{"compound": "wz-Al0.83Sc0.17N with a cation-site Ga concentration of 8.33%", "system": "cell and ions relaxed to zero stress, single Al36Sc8Ga4N48 SQS cell", "method": "r2SCAN+rVV10", "longitudinal sound speed along c at open circuit [km/s]": 9.57}
{"compound": "TS3 of the aqueous Si(NH2)(OH)2-N(SiH3)2 + H2O reaction assisted by H3PO4 (Si–N cleavage, cluster model of SiN_x)", "system": "3 further explicit waters, etchant at 1 mol/L, associative path; at this point: H transfer", "method": "B3LYP-D4/C-PCM", "Si-N distance (bond to the leaving group) [Å]": 1.884, "magnitude of the imaginary frequency [cm-1]": 721}